Calculated properties

| Formula | System | Functional | Remark | Log10 of the uptake rate on Mo(110) over that on Si3N4 (150 °C) | Log10 of the uptake rate on Mo(110) over that on Si3N4 (250 °C) | Log10 of the uptake rate on Mo(110) over that on Si3N4 (350 °C) |
|---|---|---|---|---|---|---|
| bare Mo(110) versus amorphous Si₃N₄ with surface densities of 4.3 nm⁻² NH₂ and 4.3 nm⁻² NH | initial uptake of tricarbonyl(cycloheptatriene)molybdenum after the inhibitor 3-hexyne (100 Pa; a full layer wherever it stays), precursor pressure at the surface 10 Pa | transition-state theory on rev-vdW-DF2//r²SCAN+rVV10 (no better than guessing on published processes) | this method missed its lab check on sticking probabilities; first steps on ideal surfaces, not a film's selectivity; one patch of a glass that a learned potential made; the slab has a lower form; this approach missed its lab check on selectivity; uptake on Mo(110) is rough | -14.4 | -12.2 | -10.6 |